DFT results

Compound & Symmetry & System & Method & Remark & Result & measured \\
\hline
orthorhombic TiNi$_{2}$Cu(121) surface & Pmmn, orthorhombic & without spin polarization & r²SCAN & - & WF 4.49 eV & - \\
rhombohedral AlSiCN & R3m, rhombohedral & - & HSE & - & calculated minimum direct band gap 3.47 eV; density 3.25 g/cc & - \\
monoclinic YTa$_{3}$O$_{9}$ & P2$_{1}$/m, monoclinic & - & r²SCAN & - & calculated energy band gap 3.91 eV & - \\
monoclinic Sc$_{8}$OsAu$_{2}$ & C2/m, monoclinic & - & r2SCANh & - & density 6.75 g/cc; formation energy with respect to competing phases -28 meV atom⁻¹ & - \\
GdRh & Pm-3m & neutral Rh vacancy & r²SCAN & - & net moment change per monovacancy (ΔM$_{vac}$) 1.22 μB & - \\
monoclinic SrZn$_{2}$Te$_{3}$ & Cc, monoclinic & - & DD-RSH-CAM with spin-orbit coupling & - & calculated energy band gap 2.53 eV & - \\
monoclinic BeAlH$_{5}$ & P2$_{1}$, monoclinic & - & HSE & - & calculated minimum direct band gap 4.78 eV & - \\
orthorhombic CaTi$_{2}$SnO$_{6}$(100) surface & Amm2, orthorhombic & - & r²SCAN & - & specific surface energy 0.96 J/m^2 & - \\
tetragonal CaNb$_{2}$Ir$_{2}$ & I4/mmm, tetragonal & - & r²SCAN & - & bulk modulus B 157 GPa & - \\
hexagonal Ti$_{5}$AgSn$_{3}$ & P6$_{3}$/mcm, hexagonal & - & r2SCAN+rVV10 & - & calculated energy band gap 0.00 eV & - \\
Heusler Ni$_{2}$MnAl & - & double counting: fixed, kelvin: 600 & r2SCAN+DMFT at 600 K with a fixed double counting, paramagnetic & - & calculated paramagnetic-phase band gap from dynamical mean-field theory 0.0 eV; maximum persistent local magnetic moment along one axis in the paramagnetic state (DMFT) 3.30 μB; max. local √⟨m_z²⟩ (DMFT) 3.53 μB & - \\
Ba2CdP2 & Cmc21 & (130) surface & r²SCAN & - & specific surface energy 0.59 J/m^2 & - \\
rock salt CsF & - & - & r²SCAN & - & density 4.64 g/cc; cohesive energy 3.64 eV/atom & density = 4.64 g/cm³ (single crystal), cohesive energy = 164.5 kcal/mol, or 3.567 eV per atom \\
orthorhombic NbPt$_{2}$ & Immm, orthorhombic & - & r²SCAN & - & net magnetic moment μ 0.00 Bohr magnetons per atom & - \\
monoclinic Na$_{2}$Pb$_{3}$Br$_{8}$(111) surface & C2/m, monoclinic & - & r2SCAN+rVV10 & - & specific surface energy 0.22 J/m^2 & - \\
CrSi2-type NbGe$_{2}$(11-21) surface & - & - & r²SCAN & on (11−21), O next to Nb, H to Ge and Nb & kinetic barrier to dissociation of surface-bound H$_{2}$O with the r2SCAN meta-GGA 0.84 eV; E$_{FS}$(H$_{2}$O dissociation, adjacent fragments, r²SCAN) -0.97 eV; r²SCAN transition state energy for dissociative chemisorption of H$_{2}$O -0.103 eV & - \\